| compound | space group | system | theory | remark | result |
|---|---|---|---|---|---|
| reaction Sc(acac)3* → Sc(acac)2* + acac* on Al/Sc-terminated Al3Sc(111) precovered with 4.9 CH3 per nm² | - | 2.03 nm² cell, acac: acetylacetonate | rev-vdW-DF2 | this method missed its lab check on clean surfaces' barriers; DFT didn't follow the whole path | activation energy from the adsorbed reactant 0.99 eV; transition-state energy referenced to the vapor-phase reactant -0.46 eV |
| rutile (TiO2) | - | W atom occupying a Ti lattice site, charge 0, spin 1, about Cs symmetry | HSE06 | - | net unpaired spin on all oxygen atoms combined 0.22 electrons; net unpaired spin on all titanium atoms combined 1.11 electrons; net unpaired spin on all tungsten atoms combined 0.67 electrons |
| indium zinc oxide (amorphous, 1 In per 3 Zn) | - | Zn atom (bonded to 4 O at 1.91 to 1.97 Å), defect-free, quenched sample 7 | HSE06 on r2SCAN geometries | such values missed their lab check; a learned potential made the glass | ⁶⁷Zn C_Q -16.2 MHz |
| AlN(0001) with 0.75 F per top-layer Al atom | - | C atom (in C3H9Si; bonded to 3 H and Si; one of 3 alike) of reacted SiMe3Cl (split into C3H9Si (on F) and Cl (on Al)), coverage 1.00 per nm² | r2SCAN ΔSCF on r2SCAN+rVV10 geometries | not checked against measurements; the slab has an unscreened polarization field; other products may be lower | core-level shift (CLS) of C 1s relative to the C atom with 3 H and one Si as nearest neighbors in the free Me3SiCl molecule -0.82 eV; C 1s ΔE_i, initial-state part, relative to C bonded to 3 H and Si in gaseous TMCS 0.00 eV; final-state (screening) part of the C 1s shift relative to C bonded to 3 H and Si in gaseous SiMe3Cl -0.82 eV |
| Ta(SiH3)F3⁻ formation by electron attachment to gas-phase Ta(SiH3)F4 with loss of a neutral fluorine atom | - | - | CCSD(T)//ωB97X-D3(BJ) | not checked against measurements | thermodynamic threshold energy at 0 K 4.42 eV |
| monoclinic ZrO2 | P21/c | Mn atom occupying a Zr lattice site, net spin 3 μB at charge 0 and 4 μB at charge -1 | HSE06 | - | generalised configuration coordinate offset ΔQ between the 0 and -1 charge states 2.38 amu^½ Å; largest atomic displacement between the 0 and -1 charge states 0.26 angstrom |
| amorphous Al2O3 on amorphous In3GaZn2O8 | - | Al atom (bonded to 1 F at 1.73 Å and 3 O at 1.77 to 1.80 Å; bonded to the added F; 1.3 Å into the amorphous Al2O3 from the interface) at an O vacancy with added H and F (charge +2; 1.5 Å into the amorphous Al2O3 from the interface) in a stack | HSE06 ΔSCF | atoms' shifts narrowly missed their lab check; one small model of the interface; includes a wider rearrangement of the stack; the frozen core made Al's shifts 12% off in test molecules | Al 2p core-level shift relative to the same atom in the defect-free structure 0.78 eV |
| gaseous ZnH(OiPr) | - | name: hydrido(isopropoxo)zinc | binary-encounter-Bethe (BEB) theory on Hartree-Fock orbitals with an ωB97M-V threshold | this method missed its lab check | maximum total electron-impact ionization cross section 12.5 Å² |